Calculated properties

ωB97X-D3(BJ) predicts that the vapor-phase ligand metathesis of Ti(CH3)2Br2 with Al(CH3)3 giving Ti(CH3)3Br and Al(CH3)2Br has a Ti-C distance (new bond in the first product) of 2.04 Å, a Ti-C Mayer bond order (new bond in the first product) of 1.14, a Hirshfeld charge on the Ti in the first product of 0.50 e, a Al-Br distance (new bond in the second product) of 2.27 Å, a Al-Br Mayer bond order (new bond in the second product) of 1.12 and a Hirshfeld charge on the Al in the second product of 0.55 e.

ωB97X-D3(BJ) gives the vapor-phase ligand metathesis of Ti(CH3)Cl3 with SiH2Cl2 giving TiHCl3 and SiHCl2CH3 a Ti-C distance (reacting bond in the first reactant) of 2.01 Å, a Ti-C Mayer bond order (reacting bond in the first reactant) of 1.20, a Hirshfeld charge on the Ti in the first reactant of 0.45 e, a Si-H distance (reacting bond in the second reactant) of 1.47 Å, a Si-H Mayer bond order (reacting bond in the second reactant) of 0.94 and a Hirshfeld charge on the Si in the second reactant of 0.35 e.